First-principles data

quartz (silicon dioxide) [P3221, no. 154], Cu interstitial (Cu_i), spin state with total moment 1 μB for defect charge 0 and 0 μB for defect charge -1, metastable form of the defect at charge 0 by DFT-r2SCAN (remark: one charge is never the lowest (negative U); such barriers missed their lab check, and real ones can be far lower) -> classical capture barrier from the configuration-coordinate curves (electron capture at charge 0) 2.00 eV, Marcus capture barrier (electron capture at charge 0) 1.45 eV, classical capture barrier from the configuration-coordinate curves (hole capture at charge -1) 1.54 eV, Marcus capture barrier (hole capture at charge -1) 0.83 eV
gas-phase dissociative ionization e⁻ + LiCp → Li⁺ + Cp + 2 e⁻ by CCSD(T)//ωB97X-D3(BJ) (remark: not checked against measurements) -> thermochemical threshold energy at 0 K 9.07 eV